Calculated properties

PBEsol run on monoclinic AuIn6Bi2(110) slab (space group P2/m), 7.6 Å film finished: D(E) averaged from about 0.2 eV below to about 0.2 eV above EF = 0.424 states/eV per atom
r²SCAN run on trigonal SrLaPt2P2 (space group P-3m1), Sr_La (q = 0) center, 24-atom cell, from the pure elements finished: E_form = 1.1 eV
PBEsol run on orthorhombic GaAlBAs3 (space group Imm2), V_As (q = 0) center (next to 2 Al and 2 Ga), 54-atom cell, from the pure elements (remark: doubtful) finished: E_form = 1.8 eV
r²SCAN run on rhombohedral Al7P3AsSb3 (space group R3m), Si_P center (site 2 of 3), 1 in 9 finished: substitution energy E_sub = 2.0 eV
PBEsol run on SnPb2Cd2S5 (space group Cm) (remark: doubtful: the gap is so narrow that the bands may be inverted) finished: CBM effective mass = 0.27 m_e
HSE06 run on MgScNb2N4 (space group P2/m), neutral Sc vacancy, 32-atom cell finished: D(E) averaged from about 0.4 eV below to about 0.4 eV above EF = 0.243 states/eV per atom
mBEEF run on Pt2I3Br2Cl (space group P1) (remark: doubtful: it includes the strain energy of another functional's geometry) finished: formation energy from the elements = -0.4 eV/atom
r²SCAN run on monoclinic CaTi2WO8(100) slab (space group C2/m), 3.5 Å film finished: E_vac − E_VBM = 5.3 eV